When a (100)-oriented silicon mononitride surface (Pnnm) is calculated with DFT (r2SCAN), the γ_surf is 2.08 J/m^2.
We ran DFT (r2SCAN) on the (013) surface of ZrPdSb (Pnma) and found that its γ_surf is 1.23 J/m^2.
We ran DFT (r2SCAN) on the (01-13) surface of Li2PtAl2 (P-3m1) and found that its γ_surf is 0.38 J/m^2.
When a (111)-oriented rhenium sulfide selenide surface (F-43m) is calculated with r2SCAN+rVV10 (remark: may be polar), the γ_surf is 1.29 J/m^2.